monoclinic MgAs2O6 [C2/m, no. 12]; HSE12s+SOC; calculated minimum direct energy gap: 5.536 eV; direction-averaged hole mass mh (harmonic mean): 2.518 m0
cubic Ba3AsBr3 [Pm-3m, no. 221]; DD-r2SCANH; calculated electronic band gap: 2.32 eV
tetragonal InBa5 [P4/mmm, no. 123]; HSE12s; volume: 58.2 Å³ per atom
monoclinic RhTa [P21/m, no. 11]; SG4; volume: 15.6 Å³ per atom
trigonal SnY3Mg2 [P-3m1, no. 164]; r2SCAN; volume: 26.8 Å³ per atom
tetragonal PdBaGeSi2 [I4mm, no. 107]; LAK; volume: 21.4 Å³ per atom
MgLaAg2 [R-3m]; MACE-MPA-0 (machine-learned potential); K0: 53 GPa
tetragonal PbB2Se4 [I422, no. 97]; LDA; volume: 20.9 Å³ per atom
triclinic Tl2Li2STeSe2 [P1, no. 1]; MACE-MPA-0+D3(BJ) (machine-learned potential); K0: 32 GPa
RuRh3 [Cmmm]; PET-MAD-S 1.6 (machine-learned potential) (remark: without LO-TO splitting); highest optical phonon frequency at Γ: 233 cm^-1
tetragonal HgPb6Te7 [I4/mmm, no. 139]; vdW-DF3-opt1 (remark: doubtful: it includes the strain energy of another functional's geometry); enthalpy of formation: -0.32 eV atom⁻¹
AlAsSe3 [C2/m]; rVV10 (remark: doubtful); direction-averaged hole mass mh (harmonic mean): 0.612 m0